At the HSE06 hybrid DFT level, the (001) surface of AuSn3Sb (space group P21/c) (5.9 Å film) (remark: doubtful) shows a work function φ of 4.18 eV.
According to r2SCAN+rVV10, the rhombohedral Co2AgCu (11-20) surface (space group R3m) (3.9 Å thick film) has a work function φ of 4.31 eV.
At the DFT (PBEsol) level, the (100) surface of Ni5Ga2Sb (space group I4/mmm) (3.7 Å film) shows a work function φ of 4.54 eV.
According to r2SCAN+D3(BJ), the cubic LiScPdSn (110) surface (space group F-43m) (11.4 Å thick film) has a work function φ of 2.88 eV.
At the MS0 level, the tetragonal TaWSi4 (110) surface (space group P4/mmm) (9.1 Å thick film) shows a work function φ of 4.21 eV.
According to r2SCAN+D3(BJ)-ATM, the monoclinic Ba4PtAg2 (110) surface (space group C2/m) (13.5 Å thick film) has a work function φ of 2.36 eV.
According to r2SCAN meta-GGA, the monoclinic VTaC2 (100) surface (space group C2/m) (12.9 Å thick film) has a work function φ of 3.88 eV.
According to WC, the (010) surface of Y2Rh2In (space group Immm) (5.8 Å film) has a work function φ of 3.44 eV.
According to r2SCAN-L, W substituting for Ta in a sheet of PtTa2Se6 (1 in 6) (remark: doubtful) has a work function φ of 4.90 eV.
According to DFT-LDA, the orthorhombic In2SnTeO8 (100) surface (space group Cmmm) (10.0 Å thick film) has a work function φ of 7.46 eV.
At the DFT (PBEsol) level, the (11-20) surface of Ag2PdSn (space group P-6m2) (7.5 Å film) shows a work function φ of 4.42 eV.
At the HISS level, the tetragonal Ta2Ru3IrAl2 (110) surface (space group P4mm) (10.8 Å thick film) shows a work function φ of 4.80 eV.